First-principles data

Calculations on GeLi2SSe3Sn [Cm] with PBEsol yield a lowest ω_opt(Γ) (< 0 if imaginary) of 43.01 cm-1, a direction-averaged optical dielectric constant of 9.409 and a polarization-averaged long-wavelength refractive index of 3.067.
With PBEsol, we obtain for Au2Na4PSb [Amm2] a lowest ω_opt(Γ) (< 0 if imaginary) of 41.80 cm-1.
Calculations on Mo2TiSi3 [Amm2] (+0.75% uniaxial strain along [010]) with r2SCAN yield a lowest ω_opt(Γ) (< 0 if imaginary) of 113.7 cm-1.
With vdW-DF, we obtain for O2SrZn [R-3m] a lowest ω_opt(Γ) (< 0 if imaginary) of 108.5 cm-1.
With r2SCAN, we obtain for BaHgSe2 [Amm2] (uniaxial [100] strain of -1%) a lowest ω_opt(Γ) (< 0 if imaginary) of 23.24 cm-1, a direction-averaged optical dielectric constant of 6.689 and a polarization-averaged long-wavelength refractive index of 2.586.
With SevenNet-l3i5 (machine-learned potential), we obtain for MgCd2S2Te [P3m1] (+4.5% biaxial strain in the (0001) plane) a lowest ω_opt(Γ) (< 0 if imaginary) of 36.50 cm-1.
With LDA, we obtain for SeZn [Fm-3m] (+2% biaxial strain parallel to (001)) a lowest ω_opt(Γ) (< 0 if imaginary) of 22.05 cm-1.
With HSE06, we obtain for Bi3Fe2Pt2SbZr4 [C2] a lowest ω_opt(Γ) (< 0 if imaginary) of 75.52 cm-1.
With SevenNet-l3i5 (machine-learned potential), we obtain for CoAl2 [Fm-3m] (on the lattice of PtAl2) a lowest ω_opt(Γ) (< 0 if imaginary) of 160.3 cm-1.
Calculations on AlRbS4Zn2 [I-42m] with r2SCAN yield a lowest ω_opt(Γ) (< 0 if imaginary) of 66.22 cm-1, a direction-averaged optical dielectric constant of 5.020 and a polarization-averaged long-wavelength refractive index of 2.241.
With r2SCAN+D3(BJ), we obtain for orthorhombic CuTe a lowest ω_opt(Γ) (< 0 if imaginary) of 72.55 cm-1.
Calculations on Na3O6ScY2 [C2/m] with PBEsol yield a lowest ω_opt(Γ) (< 0 if imaginary) of 119.2 cm-1, a direction-averaged optical dielectric constant of 3.709 and a polarization-averaged long-wavelength refractive index of 1.926.
With PBEsol, we obtain for CaPb2SnTe4 [P4/mmm] (+2.4% biaxial strain parallel to (001), zero out-of-plane strain) a lowest ω_opt(Γ) (< 0 if imaginary) of -36.63 cm-1.
Calculations on AlHf2Rh6Sc3 [Immm] with PBEsol yield a lowest ω_opt(Γ) (< 0 if imaginary) of 87.02 cm-1.
Calculations on BaYbB2O6 [R-3] with PBEsol (remark: doubtful: differences from other cells or methods may come from unequal k-meshes, smearings or other settings) yield a lowest ω_opt(Γ) (< 0 if imaginary) of 63.92 cm-1.
With PBEsol, we obtain for Cl4O2Rb2Ru [I4/mmm] (remark: doubtful: two programs disagree under PBEsol) a lowest ω_opt(Γ) (< 0 if imaginary) of -117.2 cm-1.
Calculations on Co4Cr3Zn [R-3m] with MACE-MPA-0 (machine-learned potential) yield a lowest ω_opt(Γ) (< 0 if imaginary) of 103.3 cm-1.
With SevenNet-0 (machine-learned potential), we obtain for GeSrTi [P4/nmm] (remark: doubtful: it relaxed to a cell whose proportions differ from the given one's by over 8%) a lowest ω_opt(Γ) (< 0 if imaginary) of 50.81 cm-1.
With PBEsol, we obtain for GeNb2SiTa2 [P4mm] a lowest ω_opt(Γ) (< 0 if imaginary) of 77.59 cm-1.
With PBEsol, we obtain for SrIr2As2 [I4/mmm] a lowest ω_opt(Γ) (< 0 if imaginary) of 89.52 cm-1.
Calculations on As2HfPdSr [I-4m2] with PET-OMat-S (machine-learned potential) yield a lowest ω_opt(Γ) (< 0 if imaginary) of 63.68 cm-1.
With PET-OMAD-S+D3(BJ) (machine-learned potential), we obtain for ICl3 [P-1] (at 4 GPa) a lowest ω_opt(Γ) (< 0 if imaginary) of 65.32 cm-1.
Calculations on AcCsSeTe [R3m] (under uniaxial strain of -2.4% in the [0001] direction, other dimensions fixed) with PBEsol yield a lowest ω_opt(Γ) (< 0 if imaginary) of 53.05 cm-1.
Calculations on F2O2PY [P-4m2] with SevenNet-0 (machine-learned potential) yield a lowest ω_opt(Γ) (< 0 if imaginary) of -643.0 cm-1.
Calculations on CdSe [R3m] with Stillinger-Weber (force field) yield a lowest ω_opt(Γ) (< 0 if imaginary) of 34.72 cm-1.
Calculations on Ga2Te5 [I4/m] (under uniaxial strain of +2.25% in the [100] direction, other dimensions fixed) with HSE06 yield a lowest ω_opt(Γ) (< 0 if imaginary) of 63.17 cm-1.
Calculations on AuCaBi [F-43m] with r2SCAN yield a lowest ω_opt(Γ) (< 0 if imaginary) of 85.20 cm-1.
Calculations on ordered Mg0.75Hg0.25O [Cmmm] with PBEsol yield a lowest ω_opt(Γ) (< 0 if imaginary) of 94.90 cm-1.
Calculations on FeHfIrZn [F-43m] (lattice parameters set to TiFeIrZn values) with PBEsol yield a lowest ω_opt(Γ) (< 0 if imaginary) of 190.6 cm-1.
Calculations on ordered InP0.2Sb0.8 [R3m] with PBEsol yield a lowest ω_opt(Γ) (< 0 if imaginary) of 25.28 cm-1, a lattice thermal conductivity (κxx + κyy + κzz)/3 at 300 K of 8.023 W/m·K, a κph(300 K) perpendicular to the c axis of 8.573 W/m·K and a κl,avg (300 K, no isotope scattering) of 8.056 W/m·K.
Calculations on Ni2SnZr2 [Cmmm] (+1.5% biaxial strain parallel to (010), zero out-of-plane strain) with HSE06 yield a lowest ω_opt(Γ) (< 0 if imaginary) of 85.09 cm-1.
With r2SCAN+D3(BJ)-ATM, we obtain for CsFH2Sr [P4/mmm] (P = 0.5 GPa) a lowest ω_opt(Γ) (< 0 if imaginary) of 51.03 cm-1, a direction-averaged optical dielectric constant of 2.784, a polarization-averaged long-wavelength refractive index of 1.668 and a double refraction (ne − no) of -0.008.